DFT results

According to r2SCAN+rVV10, a free-standing (001) film of 6 cation layers cut from anatase (I41/amd) TiO2 (2×2 cell, with 3 × (O replaced by NH) on each face per 57 Å² cell) (remark: not checked against measurements) has a mean bond distance from surface NH to its 2 neighbouring cations of 2.06 Å, an avg. NH Bader charge (at the surface, bound to 2 cations) of -1.03 e, a mean bond distance from surface NH$_{2}$ to its 2 neighbouring cations of 2.22 Å, an avg. NH$_{2}$ Bader charge (at the surface, bound to 2 cations) of -0.57 e, a ⟨M–O⟩ bond length of 2-coordinated surface O atoms of 1.89 Å and an average Bader charge on surface O atoms bonded to 2 cations of -1.16 e.

At the r2SCAN+rVV10 level, an isolated slab with 6 metal-atom layers built from bulk P21/c ZrO$_{2}$ in the (001) orientation (each face with 1 O exchanged for NH per 27 Å²) (remark: not checked against measurements) shows a mean bond distance from surface NH to its 2 neighbouring cations of 2.13 Å, an avg. NH Bader charge (at the surface, bound to 2 cations) of -1.17 e, a ⟨M–O⟩ bond length of 2-coordinated surface O atoms of 2.03 Å, an average Bader charge on surface O atoms bonded to 2 cations of -1.29 e, a ⟨M–O⟩ bond length of 3-coordinated surface O atoms of 2.07 Å and an average Bader charge on surface O atoms bonded to 3 cations of -1.30 e.